Calculated properties

NiWO4 (space group C2/m), Ga substituting for Ni (site 2 of 2), 1 in 4
functional: TASK
total spin moment per cell: 5.001 μB
largest local magnetic moment (spin contribution): 1.612 μB